DFT results

* tetragonal N5 Ta4 (I4/m): r²SCAN density ρ 13.12 g/cc, energy relative to the most stable decomposition products 50 meV/atom, cohesive energy 7.43 eV per atom, Fermi-level density of states 0.16 per eV per atom
* orthorhombic Fe1 Mn1 Nb4 O12 (P2$_{1}$2$_{1}$2): r²SCAN+U density ρ 5.32 g/cc, energy relative to the most stable decomposition products 1 meV/atom
* chalcopyrite CuGaS$_{2}$ (I$\bar{4}$2d): r²SCAN density ρ 4.41 g/cc, energy relative to the most stable decomposition products -68 meV/atom, cohesive energy 3.87 eV per atom; vs measured: density 4.38 g/cm³ (chalcopyrite, 298 K)
* LaSnBi (P4/nmm): rev-vdW-DF2 density ρ 8.23 g/cc, energy relative to the most stable decomposition products 101 meV/atom, Fermi-level density of states 0.65 per eV per atom
* rhombohedral Ag2 O6 Te1 Zr1 (R3): r²SCAN density ρ 6.31 g/cc, energy relative to the most stable decomposition products 47 meV/atom, cohesive energy 4.63 eV per atom
* CaCN2 (R-3m): r²SCAN density ρ 2.30 g/cc, energy relative to the most stable decomposition products -453 meV/atom, cohesive energy 5.84 eV per atom; vs measured: density 2.29 g/cm³ (trigonal, 293 K)
* tetragonal Mg1 S2 Zn1 (P$\bar{4}$m2): r²SCAN+rVV10 density ρ 3.06 g/cc, energy relative to the most stable decomposition products 46 meV/atom, cohesive energy 3.70 eV per atom
* hexagonal C3 Ga1 Nb4 (P6$_{3}$/mmc): r²SCAN density ρ 7.69 g/cc, energy relative to the most stable decomposition products -12 meV/atom, cohesive energy 7.09 eV per atom, Fermi-level density of states 0.28 per eV per atom
* tetragonal O1 Sr2 Te1 (P4/nmm): r²SCAN+rVV10 density ρ 4.94 g/cc, energy relative to the most stable decomposition products 1 meV/atom, cohesive energy 4.85 eV per atom
* monoclinic Co1 Ni3 Si4 (P2$_{1}$/m): r²SCAN density ρ 6.11 g/cc, energy relative to the most stable decomposition products 9 meV/atom, cohesive energy 5.14 eV per atom, Fermi-level density of states 0.26 per eV per atom
* monoclinic S3 Ti2 (C2/m): r²SCAN density ρ 3.65 g/cc, energy relative to the most stable decomposition products 22 meV/atom, cohesive energy 5.27 eV per atom, Fermi-level density of states 0.51 per eV per atom; vs measured: S3 Ti2 (hexagonal): density 3.56 g/cm³
* tetragonal Ag4 Hf1 Te4 (I$\bar{4}$2m): r²SCAN density ρ 6.80 g/cc, energy relative to the most stable decomposition products 29 meV/atom, cohesive energy 3.36 eV per atom